{"compound": "MnCrGa2", "space_group": "Fm-3m, no. 225", "system": "[110]–[001] shear strain: +2.25%", "method": "GGA-PBE", "density of states within about 0.2 eV of the Fermi energy [states/eV per atom]": 0.542, "Fermi-surface average of v_F [10⁵ m/s]": 3.746, "spin polarisation of the electronic states near the Fermi level [%]": -52.90, "highest spin moment of any atom [μB]": 2.625}
{"compound": "Hf2S3Se", "space_group": "P3m1, no. 156", "system": "-1.5% (0001) biaxial strain", "method": "GGA-PBE", "directional harmonic mean hole mass ⟨1/m_h*⟩⁻¹ [m_0]": 0.289}
{"compound": "Ag2TaSbO6", "space_group": "R-3", "method": "GGA-PBE", "ε_s": 29.7}
{"compound": "ScTaO4", "space_group": "Cmc21, no. 36", "method": "GGA-PBEsol", "remark": "doubtful", "directional harmonic mean hole mass ⟨1/m_h*⟩⁻¹ [m_0]": 1.419}